Calculated properties

monoclinic RhTaO$_4$ (P2/c), (001) slab, 10.2 Å thick layer; r2SCAN meta-GGA; ionization potential: 6.0 eV
LiLuTe2 (R-3m), (11-20) surface, 10.5 Å film; DFT-LDA; ionization potential: 4.9 eV